DFT results

Q: What does MS0 give for AgAl3As2Se2 (P-4m2)?
A: The m_e* is 0.17 m₀.

Q: What does DFT-PBEsol give for GeSSe (I212121)?
A: The m_e* is 0.50 m₀.

Q: What does DFT (r2SCAN) give for MgWO4 (P2_1/c) (remark: doubtful: two programs disagree under PBEsol)?
A: The m_e* is 3.07 m₀.

Q: What does DFT (r2SCAN) give for GeBi2Se4 (R-3m)?
A: The m_e* is 0.17 m₀.

Task: estimate the DFT-PBEsol result for YSi2TaSe8 (I-4m2) (remark: doubtful: the gap is so narrow that the bands may be inverted).
Answer: m_e* 0.18 m₀

Task: estimate the hybrid DFT (HSE06) result for K2InScS4 (P-3m1).
Answer: m_e* 0.84 m₀

Task: estimate the DFT (r2SCAN) result for CaMgSe2 (R3m).
Answer: m_e* 0.80 m₀

Task: estimate the SCAN result for Li2ThSnSe4 (P2/m).
Answer: m_e* 0.80 m₀

Q: What does DFT (r2SCAN) give for CdHgZn2S4 (Amm2)?
A: The m_e* is 0.14 m₀.

Task: estimate the DFT (r2SCAN) result for Lu3CuAg2O6 (C2/m).
Answer: m_e* 0.57 m₀

Task: estimate the DFT-PBEsol result for Ga4P2AsSb (P-42m) (remark: doubtful: the gap is so narrow that the bands may be inverted).
Answer: m_e* 0.04 m₀

Task: estimate the DFT-PBEsol result for ScPdAs (F-43m).
Answer: m_e* 0.58 m₀

Task: estimate the HLE17 result for CrGaNbVO8 (Cm).
Answer: m_e* 3.48 m₀

Q: What does DFT (r2SCAN) give for Ba3Sc4O9 (R-3) (remark: doubtful: two programs disagree under PBEsol)?
A: The m_e* is 1.80 m₀.

Q: What does DFT (r2SCAN) give for Ba5Bi2OTe (P4/mmm)?
A: The m_e* is 0.25 m₀.

Q: What does r2SCAN+D4 give for CdAl2SeTe3 (P1)?
A: The m_e* is 0.21 m₀.

Q: What does DFT-PBEsol give for CaSb2SnO6 (R3) (remark: doubtful)?
A: The m_e* is 0.88 m₀.

Q: What does DFT (r2SCAN) give for Ba4H4At3Br (I4mm)?
A: The m_e* is 0.52 m₀.

Task: estimate the r2SCAN+D3(BJ) result for Rb2HfIBr5 (I4mm) (remark: doubtful).
Answer: m_e* 1.23 m₀

Task: estimate the optB86b-vdW result for AgBiOSe (P4/nmm).
Answer: m_e* 0.13 m₀

Q: What does r2SCAN+rVV10+SOC give for FrCsAt2 (P4/mmm)?
A: The m_e* is 0.20 m₀.

Task: estimate the DFT-PBEsol result for In3Ga2Al2P7 (R3m).
Answer: m_e* 0.12 m₀

Task: estimate the r2SCAN+rVV10 result for Cs2PbF6 (P-3m1).
Answer: m_e* 1.00 m₀

Task: estimate the r2SCAN+D3(BJ) result for Zn4STe3 (P3m1).
Answer: m_e* 0.18 m₀